{"compound": "VP2S6", "space_group": "P1", "system": "at 600 K", "method": "r²SCAN+rVV10", "3rd-order/2nd-order force ratio in percent for thermal displacements with classical statistics": 24, "% of heat-carrying phonon scattering from 4ph processes": 10, "coherences' conductivity κ_C as a percentage of total lattice thermal conductivity": 5}
{"compound": "orthorhombic gallium(III) sulfide (Ga2S3)", "space_group": "Imm2", "system": "at a temperature of 600 K", "method": "DFT (r2SCAN)", "3rd-order/2nd-order force ratio in percent for thermal displacements with classical statistics": 25, "% of heat-carrying phonon scattering from 4ph processes": 19, "coherences' conductivity κ_C as a percentage of total lattice thermal conductivity": 2}
{"compound": "PdP3O9", "space_group": "P-1", "system": "at 300 K", "method": "DFT (r2SCAN)", "3rd-order/2nd-order force ratio in percent for thermal displacements with classical statistics": 13, "% of heat-carrying phonon scattering from 4ph processes": 22, "coherences' conductivity κ_C as a percentage of total lattice thermal conductivity": 8}
{"compound": "monoclinic TaVO4 (tantalum vanadium oxide)", "space_group": "P21/c", "system": "at a temperature of 300 K", "method": "r²SCAN+U", "3rd-order/2nd-order force ratio in percent for thermal displacements with classical statistics": 15, "% of heat-carrying phonon scattering from 4ph processes": 8, "coherences' conductivity κ_C as a percentage of total lattice thermal conductivity": 4}
{"compound": "Ca3SnSe4", "space_group": "P4/mmm", "system": "at 300 K", "method": "r²SCAN+rVV10", "3rd-order/2nd-order force ratio in percent for thermal displacements with classical statistics": 21, "% of heat-carrying phonon scattering from 4ph processes": 20, "coherences' conductivity κ_C as a percentage of total lattice thermal conductivity": 5}
{"compound": "monoclinic antimony telluroiodide (SbTeI)", "space_group": "C2/m", "system": "at a temperature of 300 K", "method": "r²SCAN+rVV10", "3rd-order/2nd-order force ratio in percent for thermal displacements with classical statistics": 19, "% of heat-carrying phonon scattering from 4ph processes": 12, "coherences' conductivity κ_C as a percentage of total lattice thermal conductivity": 5}
{"compound": "orthorhombic MgTe2O5", "space_group": "Pbcn", "system": "at a temperature of 600 K", "method": "DFT (r2SCAN)", "3rd-order/2nd-order force ratio in percent for thermal displacements with classical statistics": 22, "% of heat-carrying phonon scattering from 4ph processes": 14, "coherences' conductivity κ_C as a percentage of total lattice thermal conductivity": 37}
{"compound": "Sm3NiGaS7", "space_group": "P63", "system": "at 600 K", "method": "DFT (r2SCAN)", "3rd-order/2nd-order force ratio in percent for thermal displacements with classical statistics": 25, "% of heat-carrying phonon scattering from 4ph processes": 9, "coherences' conductivity κ_C as a percentage of total lattice thermal conductivity": 26}
{"compound": "rhombohedral MgMn2(BO3)2", "space_group": "R-3", "system": "at a temperature of 600 K", "method": "r²SCAN+U", "3rd-order/2nd-order force ratio in percent for thermal displacements with classical statistics": 19, "% of heat-carrying phonon scattering from 4ph processes": 26, "coherences' conductivity κ_C as a percentage of total lattice thermal conductivity": 27}
{"compound": "monoclinic K2Sc2SnS6 (potassium scandium tin sulfide)", "space_group": "C2/m", "system": "at a temperature of 300 K", "method": "r²SCAN+rVV10", "3rd-order/2nd-order force ratio in percent for thermal displacements with classical statistics": 20, "% of heat-carrying phonon scattering from 4ph processes": 5, "coherences' conductivity κ_C as a percentage of total lattice thermal conductivity": 9}
{"compound": "orthorhombic lithium orthotitanate (Li4TiO4)", "space_group": "Cmcm", "system": "at a temperature of 300 K", "method": "DFT (r2SCAN)", "3rd-order/2nd-order force ratio in percent for thermal displacements with classical statistics": 19, "% of heat-carrying phonon scattering from 4ph processes": 7, "coherences' conductivity κ_C as a percentage of total lattice thermal conductivity": 7}
{"compound": "petedunnite (CaZnSi2O6)", "space_group": "C2/c", "system": "at 600 K", "method": "DFT (r2SCAN)", "3rd-order/2nd-order force ratio in percent for thermal displacements with classical statistics": 20, "% of heat-carrying phonon scattering from 4ph processes": 18, "coherences' conductivity κ_C as a percentage of total lattice thermal conductivity": 28}